DFT results

We ran r²SCAN on r²SCAN+rVV10 geometries on a surface Al atom (bonded to 5 O; 1.3 Å below the adsorbate-free surface's top heavy atom) beside intact adsorbed SnBr4 on α-Al₂O₃ (0001) (hydroxylated, bridging OH: 15.3 nm⁻²) (at a coverage of 0.73/nm²) (remark: a bond of the surface opens) and found that its initial-state Bader charge of Al (no core hole) is 2.51 e and its Bader charge on Al in the core-hole state, including the charge of the hole is 2.96 e.